Computed values

Formula & Space group & Case & Theory & Remark & Substitution energy E$_{sub}$ [eV] \\
\hline
ordered Sn$_{0.1}$Ge$_{0.3}$Si$_{0.6}$ & I-4m2 & In on the Si site (next to 2 Ge and 2 Si), 1 out of 30 & PET-OMAD-S (machine-learned potential) & - & 0.56 \\
Al$_{2}$SiSe & I-42d & P on the Si site, 1 out of 8 & SevenNet-l3i5 (machine-learned potential) & - & -1.48 \\
L11 PtCu & R-3m & Pb on the Cu site, 1 out of 16 & hybrid DFT (HSE06) & doubtful: it includes the strain energy of another functional's geometry & 0.46 \\
Y3In4 & R-3 & Zn substituting for In (8-fold site), 1 in 16 & hybrid DFT (HSE06) & - & 0.23 \\
SrRh2As2 & I4/mmm & Sn substituting for As, 1 in 10 & hybrid DFT (HSE06) & - & 0.57 \\
D022 NbPd3 & I4/mmm & In substituting for Nb, 1 in 9 & hybrid DFT (HSE06) & - & -0.28 \\
YbCuSb & P63/mmc & Pd substituting for Cu, 1 in 8 & MACE-MPA-0 (machine-learned potential) & - & -0.57 \\
Ag2 Ho1 In1 & #225 & magnesium-on-indium substitution, 1-in-8 replacement & MACE-MPA-0 (machine-learned potential) & - & 0.23 \\
Cu$_{2}$O$_{3}$ & Fdd2 & Cd on the Cu site, 1 out of 12 & DFT (r2SCAN) & - & 0.07 \\
RbScCr$_{2}$O$_{8}$ & C2/m & F on the O site (site 1 of 3), 1 out of 24 & hybrid DFT (HSE06) & - & -1.34 \\
Hf4IrAs & P4/mcc & P substituting for As, 1 in 4 & DFT (r2SCAN) & - & -0.41 \\
HfNb2C3 & P-3m1 & Ti substituting for Nb, 1 in 8 & DFT (r2SCAN) & - & -0.76 \\
CdInAsS & R3m & Zn on the Cd site, 1 out of 7 & hybrid DFT (HSE06) & - & -0.08 \\
SrPtCu$_{4}$ & P-6m2 & Pd on the Cu site (6-fold site), 1 out of 24 & SevenNet-0 (machine-learned potential) & - & -0.52 \\
NiTa$_{2}$O$_{6}$ & P4$_{2}$/mnm & Sc on the Ta site, 1 out of 8 & DFT (PBEsol) & doubtful: the cell isn't fully relaxed & 1.08 \\
HfCuSn & P6$_{3}$mc & Ti on the Hf site, 1 out of 12 & r²SCAN+SOC & doubtful: it includes the strain energy of another functional's geometry & 0.18 \\
Pd2In3 & P-3m1 & Be substituting for Pd, 1 in 18 & hybrid DFT (HSE06) & doubtful & 2.27 \\
InGaAlSb$_{3}$ & Pm & Cd on the Al site (site 2 of 2), 1 out of 4 & hybrid DFT (HSE06) & doubtful: it includes the strain energy of another functional's geometry & 0.90 \\
Ti$_{2}$SiAs$_{3}$ & P-4m2 & Hf on the Ti site, 1 out of 8 & SevenNet-0 (machine-learned potential) & - & -0.10 \\
Ta$_{4}$N$_{5}$ & I4/m & Se on the N site (5-fold site), 1 out of 20 & DFT (r2SCAN) & - & 4.31 \\
Sr2SnO4 & P42/ncm & Na substituting for Sn, 1 in 4 & hybrid DFT (HSE06) & doubtful: it includes the strain energy of another functional's geometry & 7.48 \\
Ba$_{2}$Ir$_{3}$O$_{9}$ & I23 & Sb on the Ir site, 1 out of 6 & TM & doubtful: it includes the strain energy of another functional's geometry & -3.16 \\
PdAl$_{2}$ & Fm-3m & Sc on the Al site, 1 out of 16 & DFT (r2SCAN) & - & 0.04 \\
cubic perovskite BaNbO$_{3}$ & Pm-3m & Cl on the O site, 1 out of 24 & DFT (PBEsol) & - & 4.55 \\
Pt$_{2}$CuAl$_{3}$ & P-4m2 & Ga on the Al site (next to 4 Pt), 1 out of 12 & DFT (PBEsol) & - & 0.41 \\
GaS & R-3m & Pd substituting for S, 1 in 14 & DFT-LDA & doubtful: it includes the strain energy of another functional's geometry & 2.08 \\
Zr$_{6}$Bi$_{2}$As & P31m & Y on the Zr site (11-fold site), 1 out of 18 & DFT (r2SCAN) & - & -0.51 \\
montroydite (HgO) & Pnma & Co substituting for Hg, 1 in 16 & r²SCAN+rVV10 & - & -0.57 \\
stannite Cu2HgGeS4 & I-42m & B substituting for Hg, 1 in 4 & r²SCAN-L & doubtful: it includes the strain energy of another functional's geometry & 1.11 \\
KAuSe & Cmcm & Mg on the Au site, 1 out of 8 & optB88-vdW & doubtful: it includes the strain energy of another functional's geometry & -0.16 \\
Mg2PdBi & P4/mmm & Zn substituting for Mg, 1 in 16 & SevenNet-0 (machine-learned potential) & - & 0.40 \\
SnSi$_{3}$CGe$_{3}$ & R3m & Ga on the Sn site, 1 out of 4 & DFT-LDA & - & -0.04 \\